With r2SCAN, we obtain for CaSn2P2 (R-3m) a calculated band gap of 0.00 eV.
Calculations on monoclinic As2Na3O14Sb3 (P21/c) with HSE06 yield a calculated band gap of 3.62 eV.
Calculations on tetragonal Mg2Sb2SiTe (I-4m2) with r2SCAN+rVV10 yield a calculated band gap of 0.27 eV.
Calculations on Cs2PdTe2 (C2/m) with HSEsol yield a calculated band gap of 1.27 eV.
Calculations on trigonal AsBeBr3Mg2 (P-3m1) with HSE06 yield a calculated band gap of 2.16 eV.
With G0W0 with spin-orbit coupling, we obtain for trigonal Bi2Ca6S9 (P-3m1) a calculated band gap of 1.71 eV.
Calculations on orthorhombic Bi2Se4Sr (Pnma) with HSE06 with spin-orbit coupling yield a calculated band gap of 1.09 eV.
Calculations on Ru3Si (P4/mmm) with HSE06 yield a calculated band gap of 0.00 eV.
With HSE06, we obtain for monoclinic Ag4LuS8Sc3 (Pm) a calculated band gap of 2.48 eV.
Calculations on trigonal NiO14Re2WZn2 (P-31c) with HSE06 yield a calculated band gap of 2.76 eV.
Calculations on monoclinic ordered BeGe0.5Si2.5As2 (Cm) with r2SCAN yield a calculated band gap of 0.89 eV.
Calculations on orthorhombic NOP (I212121) with DD-RSH-CAM yield a calculated band gap of 8.66 eV.
Calculations on hexagonal CuO2PY2 (P63/mmc) with HSE06 yield a calculated band gap of 0.91 eV.
Calculations on monoclinic Ca3Se4Sn (P2/c) with HSE06 yield a calculated band gap of 2.63 eV.
Calculations on monoclinic AgAlBeCdS4 (Pc) with r2SCAN+rVV10 yield a calculated band gap of 2.72 eV.
Calculations on monoclinic La2Mg2O12SbSr2Ta (P21) with DD-RSH-CAM with spin-orbit coupling yield a calculated band gap of 7.38 eV.